Simulation summary

wurtzite GaN (space group P63mc), Be on Ga's site next to a vacancy of Ga, charge -1, spin 3/2, about C1 symmetry, nucleus: Ga with 4 N at 1.92 to 1.95 Å, 5.23 Å from the atom with the most spin | PBEsol on HSE06 geometries (remark: the isotropic part lacks core polarization) | ⁶⁹Ga isotropic hyperfine coupling: -27.1 MHz | ⁶⁹Ga anisotropic hyperfine parameter b (A∥ = a + 2b): 0.52 MHz